DFT results

1. ScGeO (space group P4/nmm, #129): r2SCAN (remark: doubtful) DOS within ~0.2 eV of E_F 0.356 states/eV per atom
2. Zr2PbAsTe2 (space group P-4m2, #115): vdW-DF-cx DOS within ~0.2 eV of E_F 0.418 states/eV per atom
3. Cu2HgGeTe2SSe (space group Cm, #8), -2.4% uniaxial strain along [001]: r2SCAN DOS within ~0.2 eV of E_F 0.056 states/eV per atom, strain-induced change in total energy 2.927 meV atom⁻¹, applied uniaxial stress (σ > 0 for tension) -1.532 GPa
4. SrRhAl4Si2 (space group P4/mmm, #123): PBEsol DOS within ~0.2 eV of E_F 0.216 states/eV per atom
5. Rh3As2 (space group P-3m1, #164): LDA DOS within ~0.2 eV of E_F 1.046 states/eV per atom
6. V2CGe MAX phase: HSE06 DOS within ~0.2 eV of E_F 0.412 states/eV per atom
7. YZn2Ga2 (space group I4/mmm, #139), at 4.5 GPa: PBEsol DOS within ~0.2 eV of E_F 0.231 states/eV per atom
8. BaZrPt (space group P4/nmm): optB88-vdW DOS within ~0.2 eV of E_F 0.975 states/eV per atom
9. MoRu2Co (space group P4/mmm): PBEsol+SOC DOS within ~0.2 eV of E_F 0.903 states/eV per atom
10. MgTaAu2 (space group Pmmm, #47): HSE03+SOC DOS within ~0.2 eV of E_F 0.491 states/eV per atom, ⟨v_F⟩ 7.127 10⁵ m/s
11. FeSi (space group Pm-3m), +2% biaxial strain in the (001) plane: r2SCAN DOS within ~0.2 eV of E_F 0.272 states/eV per atom, strain-induced change in total energy 13.94 meV atom⁻¹, average in-plane stress (tensile positive) 10.63 GPa
12. AuNiO2 (space group R-3m): PBEsol+SOC DOS within ~0.2 eV of E_F 0.560 states/eV per atom, largest local magnetic moment (spin contribution) 0.739 Bohr magnetons, magnitude of the largest atomic orbital magnetic moment 0.059 Bohr magnetons
13. PtCoGeSi (space group Pmn21, #31): r2SCAN DOS within ~0.2 eV of E_F 0.179 states/eV per atom
14. TaTi2SiC4 (space group P3m1, #156), -2.4% uniaxial strain along [0001]: PBEsol DOS within ~0.2 eV of E_F 0.266 states/eV per atom, strain-induced change in total energy 4.106 meV atom⁻¹, applied uniaxial stress (σ > 0 for tension) -4.227 GPa
15. In2CuAg (space group Pm, #6): PBEsol DOS within ~0.2 eV of E_F 0.340 states/eV per atom
16. TaNb2Ru (space group F-43m): PBEsol DOS within ~0.2 eV of E_F 0.587 states/eV per atom, ⟨v_F⟩ 5.103 10⁵ m/s, G_H 96.95 GPa, E_VRH 255.1 GPa, C11 402.8 GPa, C12 144.7 GPa